Computed values

* hydrogenated a-SiCN containing 39 atom % H (Si36N22C28H54 supercell), reaction Si-N + HBr → Si-Br + H-N of one molecule with one Si-N bond, at one 1.76 Å bond picked for a low transition state, with the attacked Si bonded to 1 H, 1 N and 2 C, and the leaving N to 3 Si at angles of 112° and 128° to the bond, with the molecule beside it, before it reacts: r2SCAN+rVV10 (remark: the glass is a bond-switching model; the molecule is no longer intact at the start) net Bader charge of the silicon atom under attack 2.78 e, Bader charge q(N) of the leaving atom -2.09 e, QTAIM charge of the molecule's Br atom -0.72 e, Bader charge on the transferred H atom 0.48 e
* porous organosilicate glass (SiCOH) with two methyl groups to three Si (modelled as Si27C18O45H54), reaction Si-O + NH3 → Si-NH2 + H-O of one molecule with one Si-O bond, at one 1.63 Å bond picked as typical, with the attacked Si bonded to 4 O, and the leaving O to 2 Si at an angle of 137° to the bond, before the molecule comes: r2SCAN+rVV10 (remark: the glass is a bond-switching model) net Bader charge of the silicon atom under attack 3.27 e, Bader charge q(O) of the leaving atom -1.64 e